Computed values

Compound; Case; Functional; Remark; Result
Ga–N bond rupture by aqueous HCl attack on the [Ga(OH)3–NH2]⁻ cluster used to model GaN in alkali; extra explicit H2O: 3, etchant: 1 mol/L, preassociated, pathway: metal binds incoming ligand first; PBE0-D3(BJ)/SMD//B3LYP-D4; "this method missed its lab check; the change with temperature is unreliable; the metal has fewer neighbors than in many solids, so may react far more easily than its film; the metal may hold too few waters; ωB97M-V's barriers on metals are below measured ones"; per-bond log10 TST rate (rate in s⁻¹) for 1 M preassociated etchant at T = 80 °C 7.4
aqueous Si(NH2)3-CH2SiH3 + F⁻ reaction (Si–C cleavage, SiCN cluster model); with 3 extra explicit water molecules and 1 M etchant, via an associative route; DLPNO-CCSD(T)/CBS//B3LYP-D4 plus ωB97M-V/SMD solvation; "this method missed its lab check; the change with temperature is unreliable"; common logarithm of the transition-state theory (TST) rate per bond per second in 1 molar etchant at 80 °C -10.8